(0001) surface of AlN, hydrogen-terminated away from the reaction site, reaction GaCl(g) + NH2* → NH(GaHCl)* (insertion in a surface bond) at a surface Al atom, 0.75 ML H coverage, H on an adjacent Al, 1.00 nm² surface cell by r²SCAN+rVV10 (remark: the surface rearranged as it relaxed) -> R(Ga-N) in the transition-state geometry, new bond 2.93 Å, R(Ga-H) in the transition-state geometry, new bond 1.59 Å, d(N–H) at the TS (bond cleaved) 1.86 Å, lower bound on the imaginary vibrational wavenumber of the transition state 907 cm^-1
α-cristobalite SiO$_{2}$(101) slab with 4.9 single Si–OH groups per square nanometer of surface, reaction O-GaMe2* + MeNH2 → O-GaMe(NHMe)* + CH4 (co-reactant's ligand exchange; following O-H* + GaMe3 → O-GaMe2* + CH4; the grafted Ga is bonded to one O and one OH of the surface), 1.63 nm² surface cell by r²SCAN+rVV10 -> saddle-point distance R(Ga···N) of the bond formed in the reaction 1.99 Å, saddle-point distance R(H···O) of the bond formed in the reaction 1.66 Å, saddle-point distance R(H···C) of the bond formed in the reaction 1.27 Å, TS bond length of the scissile N-H bond 1.05 Å, TS bond length of the scissile O-H bond 1.40 Å, TS bond length of the scissile Ga-C bond 2.17 Å